Simulation summary

1. amorphous HfO2 with 6.7 OH/nm², reaction O-H* + Ru(EtCp)2 → O-Ru(EtCp)* + EtCpH (Ru(EtCp)2 = bis(ethylcyclopentadienyl)ruthenium) at a full inhibitor layer of butylphosphonic acid (bound by BuPO3H2 + OH* → PC4H10O3* + H2O; 3.3 per nm²), 1.19 nm² cell: r²SCAN+rVV10 (remark: one patch of a glass that a learned potential made) QTAIM charge of the reacting O atom at the transition state -1.21 e, QTAIM charge of the reacting H atom at the transition state 0.09 e, QTAIM charge of the reacting Ru atom at the transition state 0.85 e, QTAIM charge of the reacting C atom at the transition state 0.05 e
2. TiN(111) covered by a complete O layer continuing the N sublattice, with H on one third of the O atoms, reaction O-H* + Ru(EtCp)2 → O-Ru(EtCp)* + EtCpH (Ru(EtCp)2 = bis(ethylcyclopentadienyl)ruthenium) at a full inhibitor layer of trimethoxy(propyl)silane (bound by Si(nPr)(OMe)3 + H* → SiC5H13O2* + CH4O; 1.8 per nm²), 1.62 nm² cell: r²SCAN+rVV10 (remark: an unconfirmed saddle) QTAIM charge of the reacting O atom at the transition state -1.23 e, QTAIM charge of the reacting H atom at the transition state 0.06 e, QTAIM charge of the reacting Ru atom at the transition state 0.70 e, QTAIM charge of the reacting C atom at the transition state -0.07 e
3. SiOCH model surface of methylated a-SiO2 (2.8 Si-CH3/nm², 1.4 OH/nm²), reaction O-H* + MoCp2H2 → O-MoH2(C5H5)* + CpH (MoCp2H2 = bis(cyclopentadienyl)dihydridomolybdenum), 1.45 nm² cell: r²SCAN+rVV10 (remark: one patch of a glass that a learned potential made; the slab may have a lower form) QTAIM charge of the reacting O atom at the transition state -1.58 e, QTAIM charge of the reacting H atom at the transition state 0.19 e, QTAIM charge of the reacting Mo atom at the transition state 1.48 e
4. amorphous Al2O3 with 7.2 OH/nm², reaction O-H* + GaCl3 → O-GaCl2* + HCl at a full inhibitor layer of (dimethylamino)trimethylsilane (bound by SiMe3(NMe2) + H* → SiC3H9* + C2H7N; 2.7 per nm²), 1.11 nm² cell: r²SCAN+rVV10 (remark: one patch of a glass that a learned potential made; the slab has a lower form) QTAIM charge of the reacting O atom at the transition state -1.50 e, QTAIM charge of the reacting H atom at the transition state 0.52 e, QTAIM charge of the reacting Ga atom at the transition state 1.79 e, QTAIM charge of the reacting Cl atom at the transition state -0.62 e
5. fluorinated β-Ga2O3(010), with 2.9 terminal F and 8.7 bridging F per nm², etch step HBr(g) → Br (on 1 Ga) + H (on 1 O) (HBr splitting its H-Br bond, starting over Ga and O), 1.37 nm² cell: r²SCAN+rVV10 (remark: the surface is metastable, as it has a lower form; charges from the smooth valence density) AIM atomic charge of the reacting O at the TS geometry -1.25 e, AIM atomic charge of the reacting Ga at the TS geometry 1.99 e, AIM atomic charge of the reacting Br at the TS geometry -0.29 e, AIM atomic charge of the reacting H at the TS geometry 0.35 e
6. Cu2O(100) with 5.6 bridging OH/nm² (model of native copper oxide), reaction OH* + H2 → H* + H2O, 1.43 nm² cell: r²SCAN+rVV10 QTAIM charge of the reacting O atom at the transition state -1.18 e
7. hydroxylated (-111) surface of monoclinic ZrO2, with 4.5 bridging OH groups per nm², reaction O-H* + Hf(NMe2)4 → O-Hf(NMe2)3* + HNMe2 (Hf(NMe2)4 = tetrakis(dimethylamido)hafnium) at a full inhibitor layer of butanethiol (bound by BuSH + OH* → C4H9S* + H2O; 3.0 per nm²), 1.33 nm² cell: r²SCAN+rVV10 QTAIM charge of the reacting O atom at the transition state -1.31 e, QTAIM charge of the reacting H atom at the transition state 0.57 e, QTAIM charge of the reacting Hf atom at the transition state 2.48 e, QTAIM charge of the reacting N atom at the transition state -1.25 e
8. F-covered bixbyite In2O3(111) with 10.1 F atoms per nm², etch step *InF4 + *O + HF(g) + HF(g) → *InF4-F + *O-H + HF(g) (HF splitting its H-F bond over InF4 and O, with a second HF as the proton's relay), 1.78 nm² cell: r²SCAN+rVV10 (remark: the saddle covers only a later part of the step; the saddle may be that of another motion; the surface has many forms, and lower ones may exist) Bader atomic charge of the reacting oxygen atom in the transition-state structure -1.22 e, Bader atomic charge of the reacting indium atom in the transition-state structure 2.12 e
9. amorphous TiO2 with 4.1 OH/nm², reaction O-[C3H9Si]* + MoCl5 → O-MoCl4* + [C3H9Si]Cl at a full inhibitor layer of (dimethylamino)trimethylsilane (bound by SiMe3(NMe2) + H* → SiC3H9* + C2H7N; 3.4 per nm²), 1.46 nm² cell: r²SCAN+rVV10 (remark: a surface atom is drawn up, over an unknown barrier; an unconfirmed saddle; one patch of a glass that a learned potential made; other bonds change too) QTAIM charge of the reacting O atom at the transition state -1.03 e, QTAIM charge of the reacting Si atom at the transition state 2.93 e, QTAIM charge of the reacting Mo atom at the transition state 2.21 e, QTAIM charge of the reacting Cl atom at the transition state -0.63 e
10. amorphous Ta2O5 with 4.7 OH per nm², reaction O-H* + HfCpCl3 → O-Hf(C5H5)Cl2* + HCl (HfCpCl3 = trichloro(cyclopentadienyl)hafnium), 1.27 nm² cell: r²SCAN+rVV10 (remark: one patch of a glass that a learned potential made; other bonds change too; the slab has a lower form) QTAIM charge of the reacting O atom at the transition state -1.26 e, QTAIM charge of the reacting H atom at the transition state 0.49 e, QTAIM charge of the reacting Hf atom at the transition state 2.41 e, QTAIM charge of the reacting Cl atom at the transition state -0.59 e
11. clean Mo(110) surface, reaction [CH3O3S]* + Mo(CO)6 → [CH3O3S]Mo(CO)5* + CO at a full inhibitor layer of methanesulfonic acid (bound by MeSO3H → CH3SO3* + ½ H2; 5.9 per nm²), 1.54 nm² cell: r²SCAN+rVV10 QTAIM charge of the reacting O atom at the transition state -1.41 e, QTAIM charge of the reacting Mo atom at the transition state 1.44 e, QTAIM charge of the reacting C atom at the transition state 1.17 e
12. clean W(110) surface, reaction [C5H13O2Si]* + Mo(CO)6 → [C5H13O2Si]Mo(CO)5* + CO at a full inhibitor layer of trimethoxy(propyl)silane (bound by Si(nPr)(OMe)3 → SiC5H13O2* + CH2O* + ½ H2; 2.0 per nm²), 1.48 nm² cell: r²SCAN+rVV10 (remark: an unconfirmed saddle) QTAIM charge of the reacting O atom at the transition state -1.40 e, QTAIM charge of the reacting Mo atom at the transition state 1.41 e, QTAIM charge of the reacting C atom at the transition state 1.18 e